DFT results

1. the gas-phase protolysis WO(NH2)2F2 + NH3 → WO(NH2)3F + HF: r²SCAN-D4//ωB97X-D3(BJ) (remark: the same calculation in ωB97M-V missed its lab check on transition metals' reaction enthalpies) reaction enthalpy at 298 K 53.3 kJ/mol
2. (101) surface of α-cristobalite SiO2 with 4.9 Q³ silanols/nm², band of the O-H stretch of OH bonded to Si (one mode per cell) at the reacting site after the step O-H* + MoCl5 → O-MoCl4* + HCl, 1.6 nm² per periodic cell: DFT (PBEsol) (remark: not checked against measurements; the product may have lower forms) infrared intensity (per cell, field normal to the surface) 8.2 km/mol
3. amorphous InGaZnO_x (In/Ga/Zn molar ratio 3/2/1), O atom (bonded to 3 In and 1 Ga; 3.07 Å from the defect) at an O vacancy holding one H (charge -1; as H on metal; the missing O was bonded to 3 In; nearest metals In at 1.9 Å, In at 2.0 Å, In at 2.4 Å, In at 3.0 Å and Ga at 3.5 Å): HSE06 on r²SCAN geometries (remark: such values missed their lab check; a learned potential made the glass; metals trap two of the electrons, and in HSE06 such forms are almost never as stable as charge +1) quadrupole coupling C_Q of ¹⁷O 1.66 MHz
4. W in Im-3m, ordered alloy with Ir on 1 of 16 W sites, uncharged W15Ir ordered cell, symmetry Pm-3m, pulled along [100] under uniaxial stress: r2SCAN meta-GGA volume change (at 1% tensile strain) 0.4 %, volume change (at 2.5% tensile strain) 1.0 %, volume change (at 5% tensile strain) 2.0 %, volume change (at 7.5% tensile strain) 2.8 %, volume change (at 10% tensile strain) 3.4 %, volume change (at 12.5% tensile strain) 3.9 %
5. reaction Mo(CH2CHCH2)Cp(CO)2* → Mo(CH2CHCH2)(CO)2* + (Cp)* on Mo(321) precovered with 1.8 CH2CHCH2 per nm², slab cell with a surface area of 1.67 nm²: harmonic transition-state theory on optB88-vdW//rev-vdW-DF2 (remark: the same calculation in rev-vdW-DF2 missed its lab check on clean surfaces' barriers; the layer rearranges into a higher form than its reference, and a lower one may exist; an adsorbate's ring lies on the surface, and has nearly left its metal; the search may have missed a lower arrangement of the layer; may be too fast, as any rise to the separated fragments isn't counted) log10 of the forward rate constant in s⁻¹ (200 °C) 7.1, log10 of the forward rate constant in s⁻¹ (300 °C) 8.2, log10 of the forward rate constant in s⁻¹ (400 °C) 8.9
6. zinc-blende GaSb in F-43m, Sc on Ga's site, charge 0, atom: Ga with 4 Sb at 2.64 to 2.66 Å, 4.4 Å from the defect: HSE06 ΔSCF on r²SCAN geometries (remark: such values missed their lab check, which had only other elements; one k-point can split like atoms by about 0.3 eV) core-level Ga 2p binding-energy shift (relative to the perfect crystal) 0.01 eV
7. the reaction SiCl2I* → SiCl2* + I* on Si/Ti-terminated Ti5Si3(0001): RPBE//rev-vdW-DF2 (remark: not checked against measurements; the program warned about an electronic state) reaction energy (each species adsorbed separately) -1.32 eV
8. otherwise H-covered InN(0001), reaction N2H4(g) + CH3* → N2H3* + CH4(g) (exchange with a surface group; the molecule's H atom bonds to the surface group's C atom, and the rest of the molecule stays on the surface) at a surface In atom, H on three top atoms in four, a neighbouring In bears H, 1.30 nm² cell: r²SCAN+rVV10 (remark: not checked against measurements) activation barrier (from the adsorbed state) 1.34 eV, transition-state energy (relative to the separated reactants) -0.34 eV, reverse barrier (from the adsorbed products) 0.42 eV